Computed values

formula  space group  system  theory  remark  result
inward migration of boron at the Al/Rh-terminated (110) surface of RhAl  -  1.3 × 10¹⁴ B atoms/cm², migration from the most favorable site no deeper than 2.15 Å to the most favorable one 2.15–4.3 Å deep  rev-vdW-DF2 + harmonic transition-state theory  not checked against measurements  log10 of the rate constant in s⁻¹ (200 °C) -12.0; log10 of the rate constant in s⁻¹ (300 °C) -7.6; log10 of the rate constant in s⁻¹ (400 °C) -4.6
oxidative attack of H2O2 on the Si–Si bond of Si(SiH3)2(OH)–SiH3 (a cluster representing silicon) in water  -  4 additional explicit water molecules, 1 M etchant, stepwise oxidation  ωB97M-V/SMD//B3LYP-D4  this method missed its lab check; in ωB97M-V/SMD it lies below a neighboring minimum, so is no barrier from that side  Gibbs energy of the first transition state relative to the separated reactants (Si-O forms and H transfer, 25 °C) 74.1 kJ/mol
layered hexagonal (held flat) Al0.67Sc0.33N with Si on 8.33% of the cation sites and C on 8.33% of the anion sites  -  stress-free, one quasi-random Al28Sc16Si4C4N44 cell  HSE06 on r2SCAN+rVV10 geometries  this method missed its lab check  calculated band gap (counting any defect levels) 2.3 eV
4H-SiC  P63mc  Mg on Si's site next to P on Si's site, 4H polytype, charge +1, spin 1, on the quasi-cubic site of Si and the quasi-cubic site of Si, about C1 symmetry, nucleus: C with 3 Si at 1.85 to 1.87 Å and 1 Mg at 2.15 Å, with the most spin  r2SCAN on HSE06 geometries  in a test radical the isotropic part was over 25% off the all-electron value  isotropic ¹³C hyperfine coupling a 36.6 MHz; axial ¹³C hyperfine coupling b (A∥ = a + 2b) 23.5 MHz
aqueous Ge-Si scission with F⁻ as the etching species (GeH2(SiH3)-SiH3 cluster for SiGe)  -  1 further explicit water, etchant at 1 mol/L, direct path with no adduct  LC-ωPBE-D3(BJ)/SMD//B3LYP-D4  this method missed its lab check; with so few waters the separated reactants lie too high, so the etchant seems too reactive  Gibbs energy of the reactant complex relative to the separated reactants (25 °C) 30.0 kJ/mol; Gibbs energy of the first transition state relative to the separated reactants (Ge-F forms, Ge-O forms and Ge-Si breaks, 25 °C) 146.4 kJ/mol; Gibbs energy of the intermediate relative to the separated reactants (with the bond broken and a new group on the center, 25 °C) 143.9 kJ/mol; Gibbs energy of the second transition state relative to the separated reactants (H transfer, 25 °C) 149.9 kJ/mol; Gibbs energy of the product complex relative to the separated reactants (25 °C) 45.6 kJ/mol
isolated Cu adatom at the A step of stepped Hf(0001) (square microfacet)  -  -  r2SCAN+rVV10  this method missed its lab check on barriers; the slab's magnetism may be an artefact  hopping barrier on the upper terrace 0.135 eV; hopping barrier along the step's foot 0.452 eV; barrier for descending the step by a hop, from its upper edge 0.721 eV; Ehrlich-Schwoebel barrier by a hop (descent saddle less terrace saddle) 0.639 eV; barrier for descending the step by exchange, from its upper edge 0.899 eV; Ehrlich-Schwoebel barrier by exchange (descent saddle less terrace saddle) 0.816 eV
monoclinic HfO2  P21/c  F_O–Nb_Hf center, charge -1, spin 1/2, on the O site with 3 Hf at a mean 2.08 Å, about C1 symmetry, nucleus: Hf with 7 O at 2.04 to 2.29 Å, 3.31 Å from the atom with the most spin  r2SCAN on HSE06 geometries  hardly checked against measurements for such a metal; this charge is never the stable one; the isotropic part lacks core polarization  isotropic ¹⁷⁷Hf hyperfine coupling a 7.75 MHz; axial ¹⁷⁷Hf hyperfine coupling b (A∥ = a + 2b) 0.37 MHz
reaction ScCp3* → Sc(cyclo[CCHCHCHCH])Cp2* + H* on Al/Sc-terminated Al3Sc(111) precovered with 2.5 (Cp) per nm²  -  simulation cell of 2.03 nm² in the surface plane  rev-vdW-DF2  this method missed its lab check on clean surfaces' barriers; the surface itself rearranges; any barrier to entering the layer is left out; only an estimate, as no saddle converged  energy of the transition state relative to the gas-phase reactant -0.04 eV